Calculated properties

[optB88-vdW//rev-vdW-DF2] N2 adsorbed on Rh(111) precovered with 1.9 (MeCp) per nm², 1.57 nm² cell (remark: the same calculation in rev-vdW-DF2 missed its lab check on clean surfaces; the clean surface's cell may differ in width): change in adsorption energy from the clean surface (positive if weaker) = -0.04 eV
[rev-vdW-DF2] MoOF4 adsorbed on Mo(110) precovered with 14.3 Zn per nm², 1.12 nm² cell (remark: this method missed its lab check on clean surfaces; it may split as it lands; it binds differently on the clean surface): change in adsorption energy from the clean surface (positive if weaker) = 2.40 eV
[rev-vdW-DF2] CH3OH* on Ru(0001) bearing 3.1 pre-adsorbed N,N′-dimethylacetamidinate (Me-amd) ligands per nm², 1.59 nm² cell, Me-amd: N,N'-dimethylacetamidinate (remark: this method missed its lab check on clean surfaces; the clean surface's cell may differ in width; it binds differently on the clean surface): change in adsorption energy from the clean surface (positive if weaker) = 0.47 eV